DFT results

compound; symmetry; system; theory; remark; result
Rh2CuAl2; P3m1; -; r²SCAN; -; "near-Fermi-level density of states (DOS, window half-width ≈ 0.2 eV) 0.350 states/eV per atom; direction-averaged Drude plasma frequency 4.372 eV; unscreened plasma energy in the basal plane 4.780 eV; intraband plasma energy for polarisation parallel to the c axis 3.410 eV; direction-averaged ρλ 15.16 10⁻¹⁶ Ω m²; product of resistivity and electron mean free path in the ab plane 13.24 10⁻¹⁶ Ω m²"
cubic Cs2NaWF6; Fm-3m, cubic; -; DFT-LDA; -; near-Fermi-level density of states (DOS, window half-width ≈ 0.2 eV) 1.610 states/eV per atom
tetragonal ordered Ge0.75Sn0.25Te; I-42m, tetragonal; -; r²SCAN; doubtful: it relaxed to a cell whose proportions differ from the given one's by over 8%; near-Fermi-level density of states (DOS, window half-width ≈ 0.2 eV) 0.379 states/eV per atom
rhombohedral LuZrPSe; R3m, rhombohedral; -; HSE; -; "near-Fermi-level density of states (DOS, window half-width ≈ 0.2 eV) 0.204 states/eV per atom; mean Fermi velocity ⟨v_F⟩ 4.101 10⁵ m/s"
cubic Y2Ni6B; Fm-3m, cubic; -; vdW-DF2; -; near-Fermi-level density of states (DOS, window half-width ≈ 0.2 eV) 0.707 states/eV per atom
tetragonal NbNi2; I4/mmm, tetragonal; -; MS2; -; "near-Fermi-level density of states (DOS, window half-width ≈ 0.2 eV) 0.510 states/eV per atom; mean Fermi velocity ⟨v_F⟩ 3.748 10⁵ m/s"
cubic Au3Cu; Pm-3m, cubic; -1.5% uniaxial strain along [111]; TASK; -; "near-Fermi-level density of states (DOS, window half-width ≈ 0.2 eV) 0.303 states/eV per atom; mean Fermi velocity ⟨v_F⟩ 9.685 10⁵ m/s"
cubic MgRuPdIn; F-43m, cubic; -0.8% biaxial strain in the (111) plane; GGA-PBEsol; -; "near-Fermi-level density of states (DOS, window half-width ≈ 0.2 eV) 0.417 states/eV per atom; mean Fermi velocity ⟨v_F⟩ 5.556 10⁵ m/s; energy difference ΔE with respect to the unstrained lattice 1.926 meV/atom; mean in-plane stress (negative in compression) -2.498 GPa"
tetragonal WAg2Cu; P4/mmm, tetragonal; -; DFT-LDA; doubtful; "near-Fermi-level density of states (DOS, window half-width ≈ 0.2 eV) 0.563 states/eV per atom; mean Fermi velocity ⟨v_F⟩ 4.587 10⁵ m/s"
trigonal ZrMo2SiC4; P3m1, trigonal; -0.5% biaxial strain in the (10-10) plane; GGA-PBEsol; -; "near-Fermi-level density of states (DOS, window half-width ≈ 0.2 eV) 0.337 states/eV per atom; energy difference ΔE with respect to the unstrained lattice 0.524 meV/atom; mean in-plane stress (negative in compression) -1.355 GPa"
hexagonal SrPt3In2; P6/mmm, hexagonal; -; GGA-PBEsol; -; "near-Fermi-level density of states (DOS, window half-width ≈ 0.2 eV) 0.289 states/eV per atom; G_VRH 59.54 GPa; Young's modulus (Voigt–Reuss–Hill average) 153.8 GPa; C11 186.0 GPa; C12 62.30 GPa; C13 93.25 GPa"
orthorhombic ordered Mo0.5W0.5Ge2; Cmmm, orthorhombic; at 3 GPa; r²SCAN; -; near-Fermi-level density of states (DOS, window half-width ≈ 0.2 eV) 0.172 states/eV per atom
tetragonal HfZnGa2; P4/mmm, tetragonal; -; GGA-PBEsol; -; "near-Fermi-level density of states (DOS, window half-width ≈ 0.2 eV) 0.282 states/eV per atom; mean Fermi velocity ⟨v_F⟩ 8.150 10⁵ m/s; G_VRH 69.16 GPa; Young's modulus (Voigt–Reuss–Hill average) 173.1 GPa; C11 198.8 GPa; C12 71.66 GPa"
orthorhombic Ru4NiPdAl4; Amm2, orthorhombic; -; rev-vdW-DF2; -; near-Fermi-level density of states (DOS, window half-width ≈ 0.2 eV) 1.073 states/eV per atom
trigonal In7Sn2; P-31m, trigonal; -; WC; doubtful; near-Fermi-level density of states (DOS, window half-width ≈ 0.2 eV) 0.460 states/eV per atom
cubic Ta3Ir; Pm-3n, cubic; -; r²SCAN; -; "near-Fermi-level density of states (DOS, window half-width ≈ 0.2 eV) 0.323 states/eV per atom; G_VRH 135.1 GPa; Young's modulus (Voigt–Reuss–Hill average) 345.6 GPa; C11 524.1 GPa; C12 128.3 GPa; C44 104.2 GPa"